First-principles data

PBE run on ordered K2AgAs0.5P0.5 in Amm2 finished: electron effective mass = 0.38 m_e
PBEsol run on ordered AuBr0.25Cl0.75 in Imm2 finished: electron effective mass = 0.17 m_e
AM05 run on Cs8Mg4Sb3AsI4 in P1 finished: electron effective mass = 0.22 m_e
mBJ run on Ba2SnTiO6 in Fm-3m finished: electron effective mass = 0.46 m_e